With HSE06-D3(BJ)//r2SCAN+rVV10 with a ωB97M-V cluster correction, we obtain for the reaction O-SiCl3* + H2 → O-SiHCl2* + HCl (co-reactant's ligand exchange; following O-H* + SiCl4 → O-SiCl3* + HCl; the grafted Si is bonded to one O of the surface) on hydroxylated α-cristobalite SiO2(101) (single silanols, 4.9 OH/nm²) (slab area 1.63 nm² per cell) (remark: r2SCAN+rVV10 missed its lab check on barriers) an activation energy Ea measured from the adsorbed state of 2.39 eV, a saddle-point energy relative to the reactant asymptote of 2.31 eV, a reverse barrier from the adsorbed products of 1.66 eV and an overall kinetic barrier (largest E_later − E_earlier over all pairs of states, counting desorption) of 2.39 eV. Calculations on the etch step (*Si)2(*SiH)Si(NH2) + HF(g) + HF(g) → (*Si)2SiF(NH2) + *SiH2 + HF(g) (HF breaking the Si-Si dimer bond, with a second HF as the proton's relay) on Si(100)-(2×1), with one NH2 and one H on each dimer, and every NH2 on the same side of the row (1.18 nm² cell) with rev-vdW-DF2//r2SCAN+rVV10 (remark: r2SCAN+rVV10 missed its lab check on barriers; a higher saddle may lie on the way; the relay never takes the proton) yield an Ea (from the adsorbed state) of 1.82 eV, a saddle-point energy relative to the separated-reactant asymptote of 0.18 eV and a reverse barrier height (from an intermediate state) of 1.96 eV. Calculations on the reaction OH* + N2H4 → NHNH2* + H2O (surface group's replacement) on hydroxylated hexagonal La2O3(0001), with 10.0 OH per nm² (1.20 nm² cell) with HSE06-D3(BJ)//r2SCAN+rVV10 (remark: not checked against measurements; the barrier may be largely the molecule's release from another site; the saddle may be that of another motion) yield an Ea from the adsorbed state of 1.11 eV, a ΔETS with reactants at infinite separation as reference of 0.26 eV, a reverse barrier from the adsorbed products of 0.08 eV and an overall kinetic barrier for reaction and desorption (largest cumulative climb between any state and a later one) of 1.55 eV. Calculations on the reaction N2H4 → NH2* + NH2* (dissociative adsorption) on unpassivated Au(111) surface (periodic surface cell, 1.16 nm²) with r2SCAN+rVV10 (remark: this method missed its lab check on barriers) yield an Ea from the adsorbed state of 1.42 eV, a ΔETS with reactants at infinite separation as reference of 0.55 eV and a backward reaction barrier of 0.05 eV. With r2SCAN+rVV10, we obtain for the reaction AlCl3(g) → AlCl2* + Cl* (dissociative adsorption; AlCl2 goes to the Ge rest atom and Cl to the Ge adatom) at an adatom and the nearest rest atom (bare Ge and bare Ge) on clean (111) surface of germanium in its 2×2 adatom reconstruction (periodic surface cell, 1.66 nm²) (remark: this method missed its lab check on barriers; the saddle may be that of another motion) an Ea from the adsorbed state of 0.87 eV, a ΔETS with reactants at infinite separation as reference of -0.76 eV and a backward reaction barrier of 0.00 eV. Calculations on the reaction O-H* + Ta(OEt)5 → O-Ta(OEt)4* + EtOH (first ligand exchange) on hydroxylated α-Al2O3(0001), with 15.3 bridging OH per nm² (1.37 nm² cell) with HSE06-D3(BJ)//r2SCAN+rVV10 (remark: r2SCAN+rVV10 missed its lab check on barriers; crowded by its periodic images) yield an activation energy Ea measured from the adsorbed state of 0.60 eV, a saddle-point energy relative to the reactant asymptote of -1.60 eV and a reverse barrier from the adsorbed products of 0.62 eV. With HSE06-D3(BJ)//r2SCAN+rVV10 with a ωB97M-V cluster correction, we obtain for the etch step (*Ge)(*Si)(*SiH)GeH + H2O(g) → (*Ge)(*SiH)GeH(OH) + *SiH (H2O breaking the Ge-Si back bond) on Si0.5Ge0.5(100)-(2×1), with one H on each dimer atom (at the Ge that starts bonded to H at 1.54, Si at 2.40, Si at 2.46 and Ge at 2.44 Å, whose 2.40 Å bond breaks, 1.22 nm² cell) (remark: r2SCAN+rVV10 missed its lab check on barriers; one random arrangement of the alloy) an Ea (from the adsorbed state) of 2.02 eV, a saddle-point energy relative to the separated-reactant asymptote of 1.77 eV, a ΔE‡_rev of 1.14 eV and an effective barrier (largest energy rise from an earlier to a later state along the pathway) of 2.02 eV. Calculations on the ligand transfer O* + COF2 → O-COF* + F*, which hands F to a top Zr atom (originally bonded to 6 O) on clean m-ZrO2(-111) (1.33 nm^2 surface supercell) with HSE06-D3(BJ)//r2SCAN+rVV10 (remark: not checked against measurements; a higher saddle may lie on the way; a lower path may exist; the ligand ends on another atom; the saddle covers only a later part of the step) yield an Ea from the adsorbed state of 0.26 eV and a saddle-point energy relative to the separated reactants of -1.59 eV.